a free-standing (010) slab of polar orthorhombic (Pca21) HfO₂ with 6 cation layers (polar axis c, with 1 × (3 O replaced by 2 N) on each face per 26 Å² cell) was studied in LDA on r2SCAN+rVV10 geometries (remark: not checked against measurements), where its surface energy per unit area (mean of both faces, relative to the crystal and free NH3 and H2O at 0 K) equals 5.26 J/m^2, its relative energy (references: monoclinic P21/c bulk, free NH₃ and free H₂O, 0 K) equals 1488.9 meV per cation, its parent bulk phase energy with the monoclinic (P21/c) bulk set to zero equals 48.6 meV per cation, its net energy cost per swap of 3 O in the bare film for 2 N, supplied by NH₃ with loss of H₂O (negative if downhill) equals 5.141 eV and its absolute value of the vacuum-level discontinuity across the film equals 0.00 eV.